Calculated properties

Si-terminated PtSi(011) with an adsorbed Pt atom (axes b < a < c) by rev-vdW-DF2 → closest Pt(ads)–Si(surf) contact 2.25 Å, shortest Pt_ads–Pt_surf distance 2.77 Å